r2SCAN+rVV10 gives a free-standing β-Ga2O3 (-201) slab (C2/m phase) with 6 cation layers (hkl for a 12.2 × 3.0 × 5.8 Å cell, 2×1 in-plane cell, +6 H2O per face per 45 Å²) (remark: not checked against measurements; some molecules are loosely bound and turn easily; sensitive to the arrangement of H) a magnitude of the vacuum potential step across the slab of 0.01 eV and an IP − IP_bare (each from the bulk valence band edge and averaged over both faces) of -1.27 eV.